compound & symmetry & system & measured & functional & remark & result \\
\hline
AgAlS2 & P3m1 & - & AgAlS2 (chalcopyrite, I-42d): band gap 3.13 eV & B3LYP & - & computed minimum direct band gap 3.109 eV \\
PbC2O4 & C2/c & +1.6% biaxial strain parallel to (010), zero out-of-plane strain & - & vdW-DF2 & - & computed minimum direct band gap 3.029 eV \\
Cd4Zn4Se7Te & Pmm2 & under +3% shear between [001] and [100] & - & GW (G₀W₀@HSE06) & - & computed minimum direct band gap 1.759 eV \\
V2MoO8 & Cmm2 & - & - & PBEsol0 & - & computed minimum direct band gap 3.244 eV; median photon energy hν for optical transitions 6.824 eV \\
C5Br8F4N2O & C2/c & - & - & TM & - & computed minimum direct band gap 2.832 eV \\
B7N3P3As & Imm2 & uniaxial strain ∥ [001]: +1.6% & - & HSE06 hybrid DFT & - & computed minimum direct band gap 1.233 eV \\
C22H24S2 & P-1 & - & - & M08-SO & - & computed minimum direct band gap 5.839 eV \\
BaTa2S6 & C2/m & +2% (100) biaxial strain & - & mTASK & - & computed minimum direct band gap 2.034 eV \\
C16H8F6O6S2 & P-1 & at 1.5 GPa & - & DD-r²SCANH & - & computed minimum direct band gap 3.912 eV \\
La4Cu4O4SSe3 & P4mm & uniaxial strain ∥ [110]: +0.8% & - & HSE06 hybrid DFT & - & computed minimum direct band gap 2.760 eV; direction-averaged hole mass mh (harmonic mean) 0.639 m0 \\
Ba2CdZnO2S2 & P3m1 & - & - & HSE06 hybrid DFT & - & computed minimum direct band gap 3.275 eV \\
In2Si2P3Br3 & - & sheet & - & evGW0@PBEsol & - & computed minimum direct band gap 3.107 eV \\
OsIn2 & Fddd & - & - & AK13 & doubtful: the gap is so narrow that the bands may be crossed or inverted & computed minimum direct band gap 0.755 eV \\
K2NbVS4 & P-6m2 & - & - & WC & - & computed minimum direct band gap 0.428 eV \\
C7H7NO2Se4 & P2_1/c & in the unit cell of C7H7NO2S4 & - & HSE06+D3 & - & computed minimum direct band gap 2.290 eV; direction-averaged hole mass mh (harmonic mean) 2.271 m0 \\
C5H3I2N & Fmm2 & +1.5% uniaxial deformation along [100], cell otherwise fixed & - & rVV10 & - & computed minimum direct band gap 3.120 eV \\
β-acetonitrile (C2H3N) & - & under 4 GPa & - & GW (G₀W₀@HSE06) & - & computed minimum direct band gap 10.39 eV \\
Zn4O3S & I-42m & - & - & WC & - & computed minimum direct band gap 0.766 eV \\
BaGa2Se4 & Cccm & +0.75% (010) biaxial strain & - & DD-r²SCANH & - & computed minimum direct band gap 3.425 eV \\
C14H8N2 & P2_1 & - & - & DD-r²SCANH & doubtful: this method may have relaxed the cell to another structure than the given one & computed minimum direct band gap 4.674 eV \\
AgBC4N4 & P-43m & -0.8% (001) biaxial strain & - & HSE12 & - & computed minimum direct band gap 6.658 eV; median photon energy hν for optical transitions 10.35 eV \\
W2Mo2SeTe7 & P3m1 & uniaxial strain ∥ [1-100]: -1% & - & r²SCANh & - & computed minimum direct band gap 1.028 eV \\
RbSc5Te4Se4 & Cm & +1.2% (001) biaxial strain & - & HSE06 hybrid DFT & - & computed minimum direct band gap 1.579 eV \\
NaScS2 & R-3m & uniaxial strain ∥ [11-20]: +1.5% & - & GGA-PBEsol & - & computed minimum direct band gap 2.301 eV \\
AsOF & P2_1 & - & - & QSGW & - & computed minimum direct band gap 7.571 eV \\
RbCNS & Pbcm & - & - & HSE06@PBE & - & computed minimum direct band gap 5.273 eV \\
Ga2Sc3N5 & C2/m & +3% biaxial strain in the (010) plane, other dimensions held & - & r2SCAN meta-GGA & - & computed minimum direct band gap 2.043 eV \\
NaBiW2S8 & C2/m & - & - & HSE06 hybrid DFT & - & computed minimum direct band gap 1.149 eV \\
MgLa2ZrO6 & R-3 & +0.5% biaxial strain in the (0001) plane & - & M06-HF & - & computed minimum direct band gap 13.22 eV; median photon energy hν for optical transitions 17.91 eV \\
YAlO3 & Pnma & +1% (100) biaxial strain & - & DD-PBE0 & - & computed minimum direct band gap 7.907 eV \\
Rb3K2AgSb2 & R-3m & - & - & r²SCAN+SOC & - & computed minimum direct band gap 1.337 eV \\
NaLiRaSnSe4 & I-4 & - & - & M06-2X & - & computed minimum direct band gap 5.241 eV \\